| compound | system | functional | remark | O 1s core-level binding energy shift relative to the O average in the defect-free film [eV] |
|---|---|---|---|---|
| low-density amorphous structure of InGaZnO4 at 4.75 grams per cubic centimetre | O atom (neighbours Ga at 1.81 Å (which has 4 O), Zn at 1.98 Å (4 O), In at 2.14 Å (5 O); 3.23 Å from the defect) at an O vacancy holding one H (charge -1; as H on metal; the missing O was bonded to 2 In and 1 Ga; nearest metals Ga at 1.6 Å, In at 2.3 Å, Ga at 3.3 Å, In at 3.6 Å and In at 3.7 Å) | LAK ΔSCF on r2SCAN geometries | not checked against measurements; a learned potential made the glass; metals trap two of the electrons, and in HSE06 such forms are almost never as stable as charge +1; without the cell's charged background, about 0.2 eV higher per unit of positive charge | -0.51 |